Calculated properties

Within vdW-DF-C09, the (101) face of nickel germanide NiGe4 in P4/nbm (3.8 Å film) (remark: doubtful: it includes the strain energy of another functional's geometry) is found to have a surface energy of 0.95 J/m².
Within DFT-r2SCAN, Cr4Al5 intermetallic in I4/mmm is found to have a density of states within about 0.4 eV of the Fermi level of 0.642 states/eV per atom, a spin polarisation near the Fermi level of 3.01 % and a largest spin moment on one atom of 2.888 μB.
BaSrNiSbO6 in F-43m was studied in DFT-PBEsol, where its energy of formation equals -1.98 eV per atom.
K2Mg2Si2O7(10-10) surface in P-31m (13.2 Å film) was studied in DFT-r2SCAN, where its surface energy equals 0.83 J/m².
A neutral As-on-Pd antisite in lanthanum palladium arsenide La2PdAs2 in P6_3/mmc (30-atom cell) was studied in DFT-r2SCAN, where its mean outward shift of the defect site's first shell of neighbours equals 0.181 Å and its largest shift of a host atom equals 0.181 Å.
The (11-20) face of radium calcium arsenide RaCa2As2 in P-3m1 (9.7 Å film) was studied in DFT-r2SCAN, where its surface energy equals 0.72 J/m².
Sr2AuAsO6 in C2/m was studied in RS-DDH, where its calculated band gap equals 3.54 eV.
Within DFT-HSE06, the (11-20) surface of AuAg3In in R3m (5.9 Å film) is found to have a calculated band gap of 0.00 eV.